Si (silicon) [Fd-3m, cubic], Si-site S impurity at the Frank partial bounding an extrinsic stacking fault, Burgers vector 1/3⟨111⟩, line along ⟨110⟩, fault plane (111), core structure: 5/7 ring, with every atom fourfold, one defect per 15.4 Å of line by r2SCAN (remark: this method missed its lab check) => binding energy to the dislocation (positive if they attract, Fermi level 0.16 eV above the valence band) 1.42 eV, binding energy to the dislocation (positive if they attract, Fermi level 0.42 eV above the valence band) 1.55 eV
SiO2 layer on the 4H-SiC(1-100) surface, C atom (bonded to 1 C at 1.51 Å and 3 Si at 1.94 to 1.98 Å; bonded to the added C; 1.1 Å into the 4H-SiC from the interface) at interstitial C (charge +1; spin moment 1 μB; 0.9 Å into the 4H-SiC from the interface) in a stack by r2SCAN ΔSCF on HSE06 geometries (remark: atoms' shifts narrowly missed their lab check; one small model of the interface; the mean of any spin-split line; includes a wider rearrangement of the stack; atoms move off their sites) => core-level C 1s binding-energy shift (relative to the same atom without the defect) 1.56 eV
zinc-blende GaAs [F-43m], Be on Ga's site next to a vacancy of Ga, charge -1, Cs symmetry by r2SCAN (remark: the ground state's spin is unsure) => mean distance from Be to 4 As neighbours (for the defect's Be, 64-site cell, one k-point) 2.289 Å, net spin moment 3 μB
amorphous oxide of In and Ga in the atomic ratio 3:1, In atom (bonded to 5 O; to 6 O without the defect; 2.75 Å from the defect) at an O vacancy (charge +2; the missing O was bonded to 4 In; nearest metals In at 2.2 Å, In at 2.4 Å, In at 2.7 Å, In at 2.7 Å and In at 3.3 Å) by HSE06 on r2SCAN geometries (remark: such values missed their lab check, which had only other elements; a learned potential made the glass; includes a lasting rearrangement of the glass) => quadrupole coupling C_Q of ¹¹⁵In -322 MHz
ordered Hf0.5Zr0.5O2 [Pc, monoclinic], complex of an Al-for-Zr substitution and a F-for-O substitution, atomically ordered alloy, global-minimum geometry for each charge state q by HSE06 (remark: not checked against measurements) => relaxation volume (charge 0) -1.7 Å³, slope of the formation energy with tensile biaxial strain in the (001) plane (charge 0) 31 meV/%, slope of the formation energy with tensile strain under uniaxial stress along [100] (charge 0) -32 meV/%
clean anatase TiO2(101), C atom (bonded to O and 2 C) of intact adsorbed acetone, adsorbate coverage of 0.86 per nm² by r2SCAN ΔSCF on r2SCAN+rVV10 geometries (remark: not checked against measurements) => initial-state part of the C 1s shift (relative to C bonded to O and 2 C in gaseous acetone) 1.95 eV
wurtzite aluminum nitride [P63mc, hexagonal], complex of a Sc-for-Al substitution and an Al vacancy, total spin moment of 2 μB in the -1 charge state and 1 μB in the -2 charge state by DD-r2SCAN (remark: such values missed their lab check) => emission width at 0 K (electron capture at charge -1) 0.55 eV, emission width at 0 K (hole capture at charge -2) 0.54 eV
reaction W((CH3)3CN)2(N(CH3)2)2(g) + 2 AlH3(N(CH3)3)(g) → W(s) + 2 AlH3(g) + 6 CH3NCH2(g) + 3 C2H6(g) by RPBE//rev-vdW-DF2 (remark: this method missed its lab check, putting depositions too far uphill) => electronic reaction energy 5.63 eV, reaction free energy with each gas at 1 bar (200 °C) -1.33 eV, reaction free energy with each gas at 1 bar (300 °C) -2.61 eV, reaction free energy with each gas at 1 bar (400 °C) -3.88 eV
a-InGaZnO4 (low density, 5.53 g/cc), O atom (neighbours Ga at 1.93 Å (which has 4 O), Ga at 1.96 Å (4 O), Ga at 1.97 Å (4 O), Ga at 2.13 Å (5 O); 2.21 Å from the defect) at an O vacancy (charge +2; the missing O was bonded to 2 Ga and 1 Zn; nearest metals Ga at 1.8 Å, Zn at 2.0 Å, Ga at 2.1 Å, Ga at 3.3 Å and Ga at 3.7 Å), 1 eV broadening, energies calibrated against the measured ZnO peak by r2SCAN with a full core hole (remark: such values missed their lab check; a learned potential made the glass) => onset of the O K-edge absorption (where the cross-section reaches 0.25 Mb) 533.22 eV, centroid of the O K-edge absorption (over 528 to 548 eV) 538.70 eV, peak energy of the O K-edge absorption (the only peak) 535.8 eV
silver interstitial in amorphous Ta2O5, lowest-energy site per supercell, averaged over supercells by r2SCAN+rVV10 on r2SCAN geometries (remark: not checked against measurements; a learned potential made the glass) => transition level above valence band (+2/+1) 0.58 eV
α-cristobalite SiO2(101) with 4.9 single silanols per nm², band of the symmetric Hf-O stretch of OH bonded to two Hf (mixed with the Hf-O stretch of O bonded to two Hf; one mode per cell) at the reacting site after the step Hf-O-H* + Hf(NMe2)4 → Hf-O-Hf(NMe2)3* + HNMe2 (earlier: HfCl4 binds at O-H and loses Cl as HCl, then H2O replaces the grafted group's Cl with OH, releasing HCl (three times)), 1.6 nm² cell by r2SCAN+rVV10 (remark: the product may have lower forms) => mean length of the stretching bonds 2.061 Å, Cartesian force constant between the bond's two atoms (along the bond) 12.2 eV/Å²
bare TiN(100), ordered monolayer of the alkyne C12H5F17 (R-C≡CH → RCC* + ½ H2, R = 1H,1H,2H,2H-perfluorodecyl), 3.74 molecules per nm², 2 per cell by rev-vdW-DF2 (remark: this kind of calculation missed its lab check; such changes were mostly too negative) => change in work function on coating 2.47 eV
beta-silicon nitride, complex of a Hf-for-Si substitution and a N vacancy, charge 0, spin 1/2, on the N site with 3 Si at a mean 1.73 Å, about Cs symmetry, nucleus: N with 3 Si at 1.72 to 1.73 Å, 3.82 Å from the atom with the most spin, mean of 2 alike by DD-PBE0 on HSE06 geometries => isotropic ¹⁴N hyperfine coupling a 4.46 MHz, axial ¹⁴N hyperfine coupling b (A∥ = a + 2b) 0.86 MHz, quadrupole coupling eQVzz/h of ¹⁴N -2.27 MHz, net spin on the atom (in its Voronoi cell) 0.014 electrons
monoclinic ZrO2 [P21/c], Cl on O's site next to Si on Zr's site, charge 0, spin 1/2, on the O site with 3 Zr at a mean 2.09 Å, about C1 symmetry, nucleus: Zr with 7 O at 2.05 to 2.31 Å, 3.3 Å from the atom with the most spin by DD-PBE0 on HSE06 geometries (remark: hardly checked against measurements for such a metal; this charge is never the stable one; the orbital term is left out, and may be large; the isotropic part lacks core polarization) => axial ⁹¹Zr hyperfine coupling b (A∥ = a + 2b) -1.23 MHz
adsorbed SiCl2 on tetragonal WSi2(112) (Si termination, 4.8 N/nm² preadsorbed), surface cell area 1.24 nm² by rev-vdW-DF2 (remark: this method missed its lab check on clean surfaces; the surface itself rearranges; the layer has a lower arrangement that the search missed) => adsorption energy (negative if bound) -2.17 eV, change in adsorption energy from the clean surface (positive if weaker) 0.03 eV
uncovered Mo(110) substrate, one impact of a neutral 50 eV Ar atom, normally incident on a substrate at 0 K, aimed 0.1 Å off the center of the widest hollow among the outermost atoms, along a line 1.56 and 1.72 Å from two top-layer molybdenum atoms, depths from the outermost substrate atom, negative on the vacuum side by r2SCAN molecular dynamics (remark: one trajectory, not a mean) => distance from the projectile to its nearest atom (at 27.9 fs) 1.73 Å, distance from the projectile to its nearest atom (at 34.1 fs) 1.64 Å, distance from the projectile to its nearest atom (at 38.5 fs) 1.47 Å, distance from the projectile to its nearest atom (at 66.8 fs) 2.20 Å, distance from the projectile to its nearest atom (at 123.9 fs) 2.82 Å, distance from the projectile to its nearest atom (at 158.3 fs) 3.34 Å
the reaction CH2CHCH* → CHCHCH* + H* on Rh(100) by harmonic transition-state theory on rev-vdW-DF2 (remark: this method missed its lab check on barriers) => log10 of the forward rate constant in s⁻¹ (200 °C) 11.1, log10 of the forward rate constant in s⁻¹ (300 °C) 11.5, log10 of the forward rate constant in s⁻¹ (400 °C) 11.7, log10 of the backward rate constant in s⁻¹ (300 °C, per site at unit coverages) 8.3
luzonite Ga0.75Al0.25As [P-43m, cubic], Au-for-Ga substitution, alloy with an ordered atomic arrangement by r2SCAN with HSE06 band edges (remark: such peaks were too low in GaN) => emission peak if radiative (hole capture at charge -2) 0.71 eV
SiH3Cl at Si-terminated MoSi2(112) (tetragonal polymorph) precovered by 4.0 N(CH3)2 per nm², surface cell area 1.24 nm² by rev-vdW-DF2 (remark: this method missed its lab check on clean surfaces) => adsorption energy (negative if bound) -0.31 eV, change in adsorption energy from the clean surface (positive if weaker) 0.03 eV
TiSi2 (titanium disilicide) [Cmcm, orthorhombic], I diffusing interstitially, I on the Si site with that atom kicked out in the ground state, along the fastest diffusion direction, [001] by r2SCAN + harmonic transition-state theory (remark: not checked against measurements; the lowest interstitial has a host atom off its site, which may take a high barrier to reach; the small cell strains the interstitial, raising its energy; the small cell strains the saddle, raising its energy; a lower path may have been missed; most of the impurity would be trapped at vacancies, so a measured diffusivity would be lower; reaching this path from the most stable site may cost more) => log10 of the diffusivity in m²/s (100 °C) -38.4, log10 of the diffusivity in m²/s (400 °C) -24.4, log10 of the diffusivity in m²/s (800 °C) -17.9, activation energy of diffusion (Arrhenius slope at 400 °C) 2.34 eV, log10 of the diffusion prefactor D0 in m²/s (400 °C) -6.9
hydroxylated monoclinic HfO2(001), with 7.6 bridging OH per nm², B atom (in B2H6; bonded to 3 H, and to O of the surface) of reacted B2H6 (rearranged), coverage 0.95 per nm² by HSE06 ΔSCF on r2SCAN+rVV10 geometries (remark: its lab check passed, but had no case like this; other products may be lower) => core-level B 1s binding energy (from the vacuum level of the adsorbate-free surface, calibrated to one measured line) 194.83 eV
amorphous oxide of In and Ga in the atomic ratio 1:1, O atom (bonded to 5 In; 3.68 Å from the defect) at an O vacancy (charge +2; the missing O was bonded to 2 In and 2 Ga; nearest metals Ga at 2.0 Å, Ga at 2.1 Å, In at 2.4 Å, In at 2.5 Å and Ga at 3.2 Å) by r2SCAN (remark: such values missed their lab check; a learned potential made the glass) => quadrupole coupling C_Q of ¹⁷O 2.37 MHz, field-gradient asymmetry η 0.61
amorphous oxide of In and Ga in the atomic ratio 1:2, In atom (neighbours O at 2.06, 2.07 and 2.10 Å; H at 1.72 Å; nearest metal Ga at 2.89 Å; 1.72 Å from the defect) at interstitial H (charge -1; as H on metal; nearest metals In at 1.7 Å, In at 2.3 Å, Ga at 3.0 Å, In at 3.1 Å and Ga at 3.1 Å) by r2SCAN ΔSCF (remark: not checked against measurements; a learned potential made the glass; usually not the lowest form at this charge; without the cell's charged background, about 0.2 eV higher per unit of positive charge) => core-level In 3d binding-energy shift (relative to its element's mean in the defect-free film) 0.16 eV
NiCl2/SiCl4/H2 thermal ALD of NiSi (dosed in that order) on Ni/Si-terminated NiSi(111), doses: 10 Pa for 2 s then 100 Pa for 10 s then 100 Pa for 10 s, with 5 s purges by a mean-field microkinetic model on RPBE//rev-vdW-DF2 (worse than guessing on published processes) (remark: this model missed its lab check; growth may be false or begin too cold, as the functionals may put it too far downhill; growth from the precursor alone may be false; no growth of NiSi; not yet steady; a gap in growth may be false, as a full layer can jam in the model) => net Ni growth per cycle (400 °C) 0.055 atoms/nm², net Si growth per cycle (400 °C) -0.0089 atoms/nm²
Ru2Al3 [I4/mmm, tetragonal], Li diffusion via vacancies, Al-site species + V_Al pair, chemical-potential range cut off by elemental precipitation or spontaneous vacancies, stability against other compounds not imposed by r2SCAN (remark: this method missed its lab check; an upper bound; diffusion in real samples may be far faster) => activation energy of diffusion with equilibrium vacancies (Ru-rich) 2.98 eV, activation energy of diffusion with equilibrium vacancies (Al-rich) 4.26 eV
a-In–Ga–Zn–O with cation ratio In:Ga:Zn = 1:3:6, O atom (bonded to 2 Ga and 1 Zn; 3.90 Å from the defect) at interstitial H (charge -1; as H on metal; nearest metals In at 1.8 Å, Zn at 1.9 Å, Zn at 2.5 Å, Zn at 3.0 Å and Zn at 3.0 Å) by HSE06 on r2SCAN geometries (remark: such values missed their lab check; a learned potential made the glass; usually not the lowest form at this charge) => quadrupole coupling C_Q of ¹⁷O 4.80 MHz
La3Cd2As6 [C2/m, monoclinic], r²SCAN geometry, b < c < a setting by r2SCAN+SOC => mean Fermi velocity 12.5 ×10⁵ m/s
TiB2 (titanium diboride) [P6/mmm, hexagonal], solute Cr atoms, chemical-potential range limited by precipitation of the pure elements or by vacancies forming spontaneously, without other compounds as competing phases by optB86b-vdW on r2SCAN geometries (remark: the same calculation in r2SCAN missed its lab check; may not be converged with the cell's size; this route is in doubt) => equilibrium activation energy of diffusion by Ti vacancies, from its most stable site (Ti-rich) 10.50 eV, equilibrium activation energy of diffusion by Ti vacancies, from its most stable site (B-rich) 7.21 eV
cubic diamond (carbon), Si-vacancy complex, charge -1, spin 1/2, about C2h symmetry, nucleus: C with 3 C at 1.51 to 1.54 Å and 1 Si at 1.98 Å, with the most spin, mean of 4 alike by r2SCAN on HSE06 geometries => net spin on the atom (in its Voronoi cell) 0.154 electrons
4H-silicon carbide, complex of a S-for-C substitution and H at an interstitial site, at a cubic (k) C lattice site, total spin moment 0 μB in the +3 charge state and 1 μB in the +2 charge state by DD-r2SCAN (remark: a lower electronic state was found; it has rearranged away from the named sites; one charge is never the lowest (negative U); the pair isn't bound at some charges; one vibration describes it poorly; such barriers missed their lab check, and real ones can be far lower) => classical capture barrier from the configuration-coordinate curves (hole capture at charge +2) 0.21 eV
polar o-HfO2 with 12.5% of the cations replaced by Sc and 3.12% of the O sites left vacant as compensation, in-plane lattice fixed to the polar phase's (111) plane at 0% biaxial strain, most stable orientation of this phase, one Hf28Sc4O62 special quasirandom structure by r2SCAN+rVV10 => volume per cation site 33.15 Å³, mean in-plane stress (positive if tensile) 0.7 GPa
adsorbed Ir monomer on the clean (001) surface of beta-Mo2N by transition-state theory on rev-vdW-DF2 (remark: the same calculation in r2SCAN+rVV10 missed its lab check on barriers; the adatom is metastable, as it's lower once it enters or rearranges the surface) => rate per path of hopping in the second easiest direction (25 °C) 4.7e-13 s⁻¹, rate per path of hopping in the second easiest direction (100 °C) 3.6e-08 s⁻¹, rate per path of hopping in the second easiest direction (250 °C) 0.013 s⁻¹, rate per path of hopping in the second easiest direction (400 °C) 16 s⁻¹